{"compound": "ordered Sc₀.₁₂₅Al₀.₈₇₅N", "space_group": "Cm", "system": "P_N center, ordered alloy, Wyckoff position 2a, coordinated by 4 Al at an average distance of 1.94 Å", "method": "hybrid DFT (HSE06)", "shortest P–N bond length, q = +6 [Å]": 1.68, "off-center displacement of P (charge state +6) [Å]": 1.60, "shortest P–N bond length, q = +2 [Å]": 1.84, "off-center displacement of P (charge state +2) [Å]": 0.37, "shortest P–Al bond length, q = +1 [Å]": 2.26, "off-center displacement of P (charge state +1) [Å]": 0.07}
{"compound": "one Cu atom adsorbed on two Rh monolayers grown pseudomorphically on Ru(0001)", "method": "r2SCAN+rVV10", "remark": "this method missed its lab check on metal adatoms; the slab's magnetism may be an artefact; the added element's arrangement is assumed", "energy change on adsorbing an isolated atom on the surface (negative if bound) [eV]": -3.502}
{"compound": "(101) face of alpha-cristobalite SiO₂ carrying 4.9 hydroxyls per square nanometre as single silanols", "system": "O atom (in C12H15HfO; bonded to H and Hf; accepting 2 H bonds from O) of the adsorbed product of the step O-Hf(MeCp)2(OMe)* + H2O → O-Hf(MeCp)2(OH)* + MeOH (earlier: Hf(MeCp)2Me(OMe) binds at O-H and loses Me as CH4), θ = 0.61 nm⁻²", "method": "HSE06 ΔSCF on r2SCAN+rVV10 geometries", "remark": "not checked against measurements; the product may have lower forms", "oxygen 1s core-electron binding energy shift (ΔCEBE) from O bonded to 2 H in gaseous H₂O [eV]": -2.49}
{"compound": "M-phase (P21/c) HfO₂ (001) film with 6 layers of metal ions and vacuum on both sides", "system": "surface peroxide formed by adding 1 O to each face of the 26 Å² cell", "method": "one-shot HSE06 on r2SCAN+rVV10 orbitals and geometries", "remark": "this method missed its lab check; the k-mesh can miss a band edge", "mean bulk-based ionization potential (IP) of the top and bottom surfaces [eV]": 8.65}
{"compound": "the aqueous equilibrium [MoO3F(H2O)]⁻ ⇌ [MoO3F(OH)]²⁻ + H⁺", "method": "PBE0-D3(BJ)/SMD//B3LYP-D4 with no outer waters and a literature proton hydration energy", "remark": "the same calculation in ωB97M-V/SMD missed its lab check; the method's mean absolute error on like measurements is 4.1 log units", "ionisation constant pKa at 25 °C": 12.7}
{"compound": "isolated slab with 4 metal-atom layers built from bulk ferroelectric Pca21 ZrO₂ in the (010) orientation", "system": "unpassivated film, lattice optimized in the film plane, pre-relaxation areas, c is the polar axis", "method": "r2SCAN+rVV10", "remark": "this method missed its lab check", "Δd_1,2/d_bulk (cation layers counted from the surface, average of both surfaces) [%]": -4.3, "Δd_2,3/d_bulk (cation layers counted from the surface, average of both surfaces) [%]": 0.5}
{"compound": "C₂H₅(ads) → C₂H₄(ads) + H(ads) on Al-terminated θ-phase CuAl₂(001)", "method": "optB88-vdW//rev-vdW-DF2", "remark": "not checked against measurements", "reaction energy relative to isolated adsorbed species, without coadsorbate interactions [eV]": 0.17}
{"compound": "amorphous InGaZnO_x (In/Ga/Zn molar ratio 1/1/4)", "system": "O atom (bonded to 1 Ga and 2 Zn at 1.84 to 1.94 Å), pristine, quenched model 4", "method": "HSE06 on r2SCAN geometries", "remark": "such values missed their lab check; a learned potential made the glass", "NQCC C_Q for ¹⁷O [MHz]": 1.90}